DFT results

barium lead hafnium sulfide BaPb₂Hf₂S₇ [Cmc2₁]; DFT (r2SCAN); formation energy: -1.5 eV per atom
Al₇InMn₃SrTe₁₆ [P1]; hybrid DFT (HSE06); formation energy: -0.7 eV per atom
GaAl3Sb4 [Pmn21]; r²SCAN+rVV10; formation energy: -0.2 eV per atom
Hf4Ta2InPbB8 [P3m1]; DFT (r2SCAN); formation energy: -0.8 eV per atom